Computed values

non-crystalline InGaZnO$_{4}$, Ga atom (bonded to 6 O; 2.68 Å from the defect) at interstitial H (charge +1; as a hydroxyl; nearest metals Zn at 2.2 Å, In at 2.6 Å, Ga at 2.7 Å, In at 2.8 Å and Ga at 2.9 Å) by r2SCAN meta-GGA (remark: such values missed their lab check; a learned potential made the glass) → quadrupole coupling C_Q of ⁷¹Ga 18.1 MHz, field-gradient asymmetry η 0.41